{"compound": "hcp Co", "system": "Hf_Co, substituted fraction x = 1/36", "method": "TM", "density of states within about 0.4 eV of the Fermi energy [states/eV per atom]": 0.944, "spin polarisation of the electronic states near the Fermi level [%]": -63.78, "highest spin magnetic moment among all atomic sites [μB]": 1.713}
{"compound": "AsBa2BiCd", "space_group": "Cmc21", "system": "(100) slab, slab thickness = 4.7 Å", "method": "TASK", "ionization potential [eV]": 1.94}
{"compound": "AuCoO2", "space_group": "R-3m", "system": "V_Co^{0}, 28-atom supercell, elemental reference states", "method": "r²SCAN+rVV10", "E_form [eV]": 4.38}
{"compound": "HfN5Sc4", "space_group": "Immm", "system": "(010) slab, slab thickness = 8.9 Å", "method": "PET-OMAD-S (machine-learned potential)", "surface energy σ [J/m2]": 1.44}
{"compound": "BrCsF2Sn", "space_group": "Cm", "system": "(010) slab, slab thickness = 3.6 Å", "method": "BEEF-vdW", "ionization potential [eV]": 5.83}
{"compound": "CrMoN4V2", "space_group": "P3m1", "system": "(11-20) slab, slab thickness = 4.1 Å", "method": "GGA-PBEsol", "mean distance to the closest neighbouring atom [angstrom]": 1.929, "slab thickness between the outermost nuclei [angstrom]": 2.661, "shortest interatomic contact [angstrom]": 1.845}
{"compound": "CuIn2Sn2", "space_group": "C2/c", "system": "Sn_i^{0}, 30-atom supercell, elemental reference states", "method": "rev-vdW-DF2", "remark": "doubtful: it includes the strain energy of another functional's geometry", "E_form [eV]": 1.95}
{"compound": "TaNi7", "space_group": "P-6m2", "system": "neutral Ni vacancy (site 3 of 3), 24-atom cell, Ta-rich", "method": "SG4", "remark": "doubtful: it includes the strain energy of another functional's geometry", "E_form [eV]": 1.71}
{"compound": "Ge2Pd6Sb", "space_group": "P-62m", "system": "(10-10) slab, slab thickness = 6.2 Å", "method": "r²SCAN+SOC", "remark": "doubtful: it includes the strain energy of another functional's geometry", "surface energy σ [J/m2]": 1.39}
{"compound": "Ba3Cr2S6", "space_group": "R-3c", "system": "Sb substituting for S, 1 in 24", "method": "GGA-PBEsol", "remark": "not the ground state", "energy of substitution [eV]": 2.87}
{"compound": "ε-FeSi", "system": "Zn_Fe, substituted fraction x = 1/16", "method": "HLE17", "remark": "doubtful: the moment doesn't fit the electron count, so bands are partly filled on this k-mesh", "total spin moment per cell [μB]": 13.54, "highest spin magnetic moment among all atomic sites [μB]": 1.808}
{"compound": "chalcopyrite ZnSiP2", "space_group": "I-42d", "system": "Rh substituting for Si, 25% Rh", "method": "r²SCAN", "lattice constant a [angstrom]": 5.367, "cell parameter along the c axis [angstrom]": 10.47, "average distance from the impurity site to the 4 nearest atoms [angstrom]": 2.257, "volume change per atom [%]": -0.065}
{"compound": "Mo3Se3Te5V", "space_group": "P3m1", "system": "Al_Mo (site 2 of 3), substituted fraction x = 1/9", "method": "HSE06", "total spin moment per cell [μB]": 4.615, "highest spin magnetic moment among all atomic sites [μB]": 1.596}
{"compound": "Al3La2Pt", "space_group": "R-3m", "system": "V_La^{0}, 24-atom supercell, elemental reference states", "method": "rMS-RPBEl", "remark": "doubtful: it includes the strain energy of another functional's geometry", "E_form [eV]": 2.42}
{"compound": "YSbO3", "space_group": "R3m", "method": "GGA-PBEsol", "cell volume per atom [A^3/atom]": 17.4}
{"compound": "AgNbZr2", "space_group": "P4/mmm", "system": "(110) slab, slab thickness = 9.6 Å", "method": "r²SCAN", "electron work function [eV]": 4.05}